Computed values

Within r2SCAN+rVV10 with HSE06 band edges, Mn on Mo's site in MoSeS [P-6m2] (site 1d at 1/3 2/3 0.5) is found to have an emission width at 300 K (electron capture at charge +1) of 0.18 eV. Ge on Zr's site in ZrO2 [Pca21] was studied in r2SCAN with HSE06 band edges, where its emission width at 300 K (hole capture at charge -2) equals 0.70 eV. Lithium at the zinc position in BaZn(CO3)F2 [#176] was studied in r2SCAN with HSE06 band edges (remark: further charges may be stable), where its emission width at 300 K (electron capture at charge 0) equals 0.90 eV. Ru on Ta's site in Ta3N5 [Cmcm] (site 8f at 0 0.13 0.56) was studied in DFT-HSE06, where its emission width at 300 K (hole capture at charge -1) equals 0.46 eV. Within r2SCAN+rVV10 with HSE06 band edges, magnesium at the indium position in Ba3InSe4Br [#140] is found to have an emission width at 300 K (electron capture at charge 0) of 0.54 eV. Chlorine at the sulfur position in sodium tetrasulfide (NaS2) [#122] (on the 16e position, fractional coordinates 0.03, 0.25, 0.3) was studied in r2SCAN with HSE06 band edges (remark: further charges may be stable), where its emission width at 300 K (electron capture at charge 0) equals 0.40 eV. As on Ga's site in CuPt-ordered Ga2AsP [R3m] (site 3a at 0 0 0) was studied in r2SCAN with HSE06 band edges, where its emission width at 300 K (hole capture at charge 0) equals 0.23 eV. Within r2SCAN with HSE06 band edges, oxygen at the fluorine position in ZnAu2F8 [#14] (on the 4e position, fractional coordinates 0.07, 0.1, 0.19) (remark: further charges may be stable) is found to have an emission width at 300 K (hole capture at charge -1) of 0.47 eV.